Compound & Symmetry & Case & Functional & Remark & Result \\
\hline
SrNiBr$_6$ & R-3, No. 148 & - & PET-OMat-S (machine-learned potential) & - & E$_f$ -0.98 eV atom⁻¹ \\
TiPt2Al & Fm-3m & - & HSEsol & - & theoretical band gap E$_g$ 0.00 eV \\
Ba$_2$IrCuO$_6$ & I4/m, No. 87 & (100) in-plane biaxial strain of +3% & HSE03 & doubtful & net spin moment 0.40 Bohr magnetons per atom \\
La4Y3AlO12 & P-1 & -1.2% biaxial strain in the (100) plane & r²SCAN & - & volume per atom 14.1 Å3/atom \\